First-principles data

Calculations on B26Be2HfMg3 (C2, monoclinic) with HSE06 yield a calculated smallest direct band-gap energy Eg,dir of 1.49 eV and a calculated band-gap energy (incl. SOC) of 1.41 eV.